First-principles data

trigonal TaPt₂SSe₅ (P3m1), neutral Ta self-interstitial, 36-atom cell, μi = μi(pure element) by PET-OMAD-S (machine-learned potential) (remark: doubtful: it includes the strain energy of another functional's geometry) => defect formation energy 0.09 eV
Ta4V3Rh (P4/mmm), Ti substituting for V (site 3 of 3), 1 in 12 by SevenNet-0 (machine-learned potential) => substitutional energy 0.16 eV
Ti₂AlC MAX phase (P6₃/mmc) by LDA => mean density of states in a window of roughly ±0.4 eV centred on EF 0.406 states/eV per atom
rhombohedral HfSe₂ (hafnium diselenide) (R-3m), 2D slab, 4-layer stack by HSE06+D3 => ionization potential 6.07 eV
orthorhombic Pb₅Se₄Te (Immm), (100) face, 8.7 Å thick film by PET-OMat-S (machine-learned potential) => surface formation energy 0.22 J/m²
LiZrPtGa (F-43m), (110) surface, 11.1 Å film by r²SCAN => calculated band gap 0.00 eV
monoclinic PdAgF₄ (C2/c) by LDA => mean density of states in a window of roughly ±0.4 eV centred on EF 0.540 states/eV per atom
tetragonal TiAl₃ (titanium trialuminide) (I4/mmm) by optB88-vdW => mean density of states in a window of roughly ±0.4 eV centred on EF 0.393 states/eV per atom
orthorhombic HfNb₂P (Cmcm), (010) face, 9.8 Å thick film by PBEsol => surface formation energy 2.49 J/m²
tetragonal Ti₃Sb (I4/mcm), (101) face, 7.0 Å thick film by r²SCAN => workfunction 3.60 eV
tetragonal CrMnAs (P4/nmm), substitutional vanadium impurity at the Mn site, 1 of 8 replaced by MACE-MPA-0 (machine-learned potential) => substitutional energy -0.28 eV
FrCrSe2 (R3m), (11-20) surface, 5.8 Å film by PBEsol => total magnetic moment per atom 0.75 μ_B/atom
tetragonal Ta₃B₂ (P4/mbm), substitutional Hf impurity at the Ta site (12-fold site), 1 of 24 replaced by r²SCAN => substitutional energy 0.82 eV
lithium niobite (LiNbO₂), substitutional Ag impurity at the Nb site, 1 of 8 replaced by PBEsol (remark: doubtful: the moment doesn't fit the electron count, so bands are partly filled on this k-mesh) => net μ_spin per cell 0.831 Bohr magnetons, maximum site-projected spin moment 0.112 Bohr magnetons
triclinic Bi₄V₂O₁₁ (P-1), neutral vacancy on the O sublattice (site 4 of 6), 34-atom cell, μi = μi(pure element) by PBEsol => defect formation energy 5.29 eV
PdAl (P213), Ni substituting for Pd, 1 in 16 by AM05 (remark: doubtful: it includes the strain energy of another functional's geometry) => substitutional energy 0.69 eV
tetragonal InCuFe₂Se₄ (I-42m) by HSE03 => calculated maximum gap around the Fermi energy 1.478 eV, calculated electronic gap between occupied and empty levels 1.478 eV, maximum site-projected spin moment 3.506 Bohr magnetons
SrMnNiAs2 (I-4m2) by SevenNet-l3i5 (machine-learned potential) => K0 50 GPa
trigonal Mg₃La₃AuIn₂ (P31m), substitutional Al impurity at the In site, 1 of 12 replaced by PET-OMat-S (machine-learned potential) => substitutional energy 0.37 eV
tetragonal MgAg₂GeS₄ (I-4), (100) face, 5.6 Å thick film by HISS => calculated minimum direct band gap 3.331 eV
Hg3Zn2Te5 (Cm), Cl substituting for Te (site 4 of 5), 1 in 15 by r²SCAN => unit cell dimension a 8.016 angstrom, cell length b 4.484 angstrom, c lattice constant 18.86 angstrom, ⟨dNN⟩ (dopant site, 4-fold coordination) 3.187 angstrom, atomic volume change ΔΩ/Ω0 2.791 %
tetragonal SrMgAg₅ (I-4m2) by PBEsol => K0 72 GPa
tetragonal NaCu₂CaYS₄ (P-42m) by PET-OMAD-S (machine-learned potential) => formation energy per atom -1.05 eV/atom
orthorhombic AuCu₂Zn (Pmm2), substitutional In impurity at the Zn site, 1 of 8 replaced by r²SCAN+SOC (remark: doubtful: it includes the strain energy of another functional's geometry) => substitutional energy 0.47 eV
monoclinic H₂FePO₅ (C2/c) by optPBE-vdW (remark: not the ground state) => maximum site-projected spin moment 4.043 Bohr magnetons
monoclinic CsTiTe₂ (C2/c) by sX-LDA (remark: doubtful) => CBM effective mass 1.25 m_e
orthorhombic WSi₂C₃ (Imm2), (010) face, 14.3 Å thick film by PBEsol => workfunction 5.28 eV
tetragonal Y₄PtIn₃ (P4/mmm), (110) face, 5.0 Å thick film by PBEsol => calculated band gap 0.00 eV
rhombohedral barium bismuthate, substitutional Mn impurity at the Bi site (site 2 of 2), 1 of 6 replaced by r²SCAN => unit cell dimension a 6.059 angstrom, c lattice constant 14.82 angstrom, ⟨dNN⟩ (dopant site, 6-fold coordination) 1.954 angstrom, atomic volume change ΔΩ/Ω0 -5.276 %
monoclinic Ag₂CdAlTe₄ (C2) by HSE06 => calculated band gap 0.00 eV
orthorhombic perovskite lanthanum manganite, substitutional Ni impurity at the Mn site, 1 of 8 replaced by r²SCAN+rVV10 => substitutional energy 1.78 eV
rhombohedral Sr₂IrGe (R3m), substitutional Ni impurity at the Ir site, Ni doping level: 14.3% by r²SCAN => unit cell dimension a 4.273 angstrom, c lattice constant 24.89 angstrom, ⟨dNN⟩ (dopant site, 3-fold coordination) 2.409 angstrom, atomic volume change ΔΩ/Ω0 -0.848 %